PBE+D3(BJ) predicts that the (10-10) surface of lonsdaleite (C) (space group P63/mmc) (4.3 Å film, hydrogen-capped) has a calculated band gap of 2.52 eV. In the lab, bulk C (phase not stated) shows a band gap of 5.47 eV (300 K). HSE06@PBE gives Sn2ZnMgO6 (space group R3) a calculated band gap of 3.79 eV. HSE06@PBE predicts that the (010) surface of Ga3AlP3As (space group Cm) (9.8 Å film) has a calculated band gap of 1.65 eV. HSE06@PBE predicts that a monoclinic Ga2S3(010) slab (space group Cc) (slab thickness = 6.6 Å) has a calculated band gap of 2.98 eV. Measurements on bulk Ga2S3 (α, monoclinic, Cc) find an optical gap of 3.44 eV.